First-principles data

gaseous VH(vinyl)3⁺, rearranged, cation of: hydridotrivinylvanadium
functional: ωB97M-V//ωB97X-D3(BJ)
multiplicity of the electronic ground state: 3

gaseous Co(EtCp)Cl
functional: ωB97M-V//ωB97X-D3(BJ)
ground-state spin multiplicity (2S+1): 4

gaseous Ni(SiHCl2)(dmap), dmap: 1-dimethylamino-2-propoxide
functional: ωB97M-V//ωB97X-D3(BJ)
remark: a ground state's spin is unsure
ground-state spin multiplicity (2S+1): 3

gaseous Cu(CH3NC(CH3)NCH2)
functional: ωB97M-V//ωB97X-D3(BJ)
ground-state spin multiplicity (2S+1): 2

gaseous Nb(CH2)(CH3)2Cl2
functional: ωB97M-V//ωB97X-D3(BJ)
remark: a species has a lower, rearranged form
ground-state spin multiplicity (2S+1): 2

gaseous CoH(iPr-amd), name: (N,N'-diisopropylacetamidinato)hydridocobalt
functional: ωB97M-V//ωB97X-D3(BJ)
multiplicity of the electronic ground state: 4